We ran r²SCAN on Ti3InN [Pm-3m] and found that its unit-cell parameter a is 4.181 Å. As measured, it has a = 4.19 Å (perovskite).

When a neutral barium vacancy (V_Ba) in BaCuAs [P63/mmc] (24-atom simulation cell, with respect to the elemental phases) is calculated with r²SCAN (remark: doubtful), the E_form is 3.81 eV.

We ran PBEsol+SOC on the (110) surface plane of CoB [Pnma] (slab thickness = 3.9 Å) and found that its density of states N(E) averaged over approximately EF ± 0.2 eV is 0.795 states/eV per atom, its largest local magnetic moment (spin contribution) is 0.645 μB and its largest orbital moment magnitude on any atom is 0.056 μB.

We ran r²SCAN on the (11-20) surface plane of Ga3BN2P2 [P3m1] (slab thickness = 5.0 Å) and found that its surface energy γ is 0.75 J/m^2.

We ran MACE-MPA-0 (machine-learned potential) on a neutral barium vacancy (V_Ba) in Ba2AgGa4Ge3 [P-4m2] (30-atom simulation cell, with respect to the elemental phases) and found that its E_form is 2.50 eV.

We ran HSE on a neutral silicon vacancy (V_Si) in FeAlSi [I4mm] (27-atom simulation cell, with respect to the elemental phases) (remark: doubtful: it includes the strain energy of another functional's geometry) and found that its E_form is 1.60 eV.

We ran LDA on the (10-11) surface plane of Ti [P6/mmm] (slab thickness = 11.4 Å) and found that its density of states N(E) averaged over approximately EF ± 0.2 eV is 1.493 states/eV per atom.

We ran r²SCAN on tellurium on the sulfur site (Te_S) in Be2Zn3SSe4 [I-4m2] (1 in every 5 substituted) and found that its substitution energy E_sub is 1.27 eV.

When the (001) surface plane of Pt5NiCu6 [Immm] (slab thickness = 17.1 Å) is calculated with GGA-PBEsol, the surface energy γ is 2.07 J/m^2.

When CoTeBr [C2/m] is calculated with HLE16, the theoretical max. energy gap near EF is 0.592 eV and the theoretical energy of the lowest unoccupied state relative to the highest occupied state is 0.592 eV.

When FeCo3Ge [Cmcm] is calculated with r2SCAN+rVV10, the density of states N(E) averaged over approximately EF ± 0.2 eV is 0.533 states/eV per atom, the spin polarisation near the Fermi level is -37.30 % and the largest local magnetic moment (spin contribution) is 3.045 μB.

When BaIr2 [P4332] is calculated with vdW-DF3-opt1, the density of states N(E) averaged over approximately EF ± 0.4 eV is 0.625 states/eV per atom.

We ran B3LYP on ordered MgHf0.25Zr0.25Ti0.5O3 [R3] and found that its theoretical energy gap is 5.34 eV.

We ran PBEsol+DMFT on a (0001)-oriented film of V3Ru2Fe2 (slab thickness of about 12 Å, indexed in the ordered cell, Fe atoms nearest the surface replaced with Ni) and found that its largest paramagnetic-state d-shell local moment at long times is 0.629 μB, its largest instantaneous d-shell moment m_inst is 1.924 μB and its mass enhancement factor is 1.423.

When Sb substituting for Mo (5-fold site) in TlMo2O2Cl7 [P-1] (1 in 8) is calculated with HSE, the theoretical energy of the lowest unoccupied state relative to the highest occupied state is 2.292 eV, the net μ_spin per cell is 7 μB and the largest local magnetic moment (spin contribution) is 0.897 μB.

When neutral interstitial hydrogen (H_i) in Ba2TiSnO6 [Fm-3m] (40-atom supercell) is calculated with HISS, the theoretical max. energy gap near EF is 2.877 eV, the theoretical energy of the lowest unoccupied state relative to the highest occupied state is 2.189 eV, the net μ_spin per cell is 1 μB and the largest local magnetic moment (spin contribution) is 0.737 μB.

We ran PET-MAD-S 1.6 (machine-learned potential) on Sc4CSe3 [Cmmm] and found that its K0 is 89 GPa.

When a neutral indium vacancy (V_In) (site 2 of 4) in ordered In0.8Ga0.2As0.6Sb0.4 [Cm] (30-atom supercell) is calculated with r²SCAN, the average outward displacement of the defect's nearest neighbors is -0.310 Å and the max. displacement of host atoms is 0.548 Å.

We ran r2SCAN-L on an atomically thin sheet of SnZnSeTe [P63mc] (2L) (remark: doubtful) and found that its IP is 5.99 eV.

When mercury on the aluminum site (Hg_Al) (next to 3 Al and 8 Cu) in η2-AlCu (20% Hg doping) is calculated with BLYP, the density of states N(E) averaged over approximately EF ± 0.4 eV is 0.241 states/eV per atom.

We ran r2SCAN+rVV10 on neutral interstitial hydrogen (H_i) in Li2CaHfF8 [I-4] (24-atom simulation cell, with respect to the elemental phases) and found that its E_form is 2.68 eV.

When an atomically thin sheet of HfTaSe [P4/nmm] (3L) is calculated with rVV10, the density of states N(E) averaged over approximately EF ± 0.2 eV is 0.649 states/eV per atom.

We ran r²SCAN on Cs4PbGe3Sb4 [Cm] and found that its formation enthalpy is -0.34 eV per atom.

When the (10-10) surface plane of Zr3C2N [P-3m1] (slab thickness = 11.4 Å) is calculated with r²SCAN, the surface energy γ is 3.80 J/m^2.